DFT results

- orthorhombic Mg2ZnAs2 (Ibam), uniaxially strained by +1.5% along [001]: r²SCAN lattice constant a 6.471 Å, unit cell dimension b 10.88 Å, unit cell dimension c 5.613 Å, D_calc 4.434 g cm⁻³, average nearest-neighbour interatomic distance 2.588 Å, minimum first-shell coordination distance d_min of As 2.535 Å